First-principles data

Calculations on AgCo2Ir (space group P4/mmm) with PET-OMat-S (machine-learned potential) yield a formation enthalpy of 0.37 eV per atom.

With GGA-PBEsol, we obtain for MnPdTe2 (space group P-3m1) (under uniaxial strain of -1% in the [0001] direction) a mean transverse normal strain of 0.414 %.

Calculations on ordered Hf0.5Zr0.5O2 (space group Pc) (+1.5% (001) biaxial strain) with GGA-PBE yield a length of lattice vector a of 5.244 angstrom, a lattice constant b of 5.295 angstrom, a unit-cell parameter c of 5.293 angstrom, a calculated density of 7.665 g/cc, an average nearest-neighbor distance ⟨dNN⟩ of 2.110 angstrom and a shortest Zr nearest-neighbour distance of 2.083 angstrom.

With r²SCAN, we obtain for AgF3Rb (space group Pm-3m) a formation enthalpy of -2.07 eV per atom.

Calculations on L12 AuTi3 with EAM (force field) yield a modulus of rigidity (Hill average) of 27.71 GPa, a polycrystalline Young's modulus (Hill) of 76.50 GPa, an elastic stiffness coefficient c11 of 123.9 GPa, an elastic stiffness coefficient c12 of 98.30 GPa, an elastic stiffness coefficient c44 of 46.18 GPa and a Poisson's ratio (Voigt–Reuss–Hill average) of 0.381.

With PET-OMat-S (machine-learned potential), we obtain for Al2Cs3Ge3Nb (space group P-62m) a modulus of rigidity (Hill average) of 13.88 GPa, a polycrystalline Young's modulus (Hill) of 35.49 GPa, an elastic stiffness coefficient c11 of 66.70 GPa, an elastic stiffness coefficient c12 of 35.52 GPa, an elastic stiffness coefficient c13 of 5.19 GPa and an elastic stiffness coefficient c33 of 37.33 GPa.

With GGA-PBE, we obtain for ordered NiGe0.25Si0.75 (space group Pm) (under uniaxial strain of +0.8% in the [001] direction) a maximum distance from Si to its first-shell neighbors of 2.746 angstrom and a mean transverse normal strain of -0.264 %.

Calculations on InGaAl2Sb4 (space group Pmm2) (at 1 GPa) with r2SCAN+D4 yield a CBM effective mass of 0.14 m₀.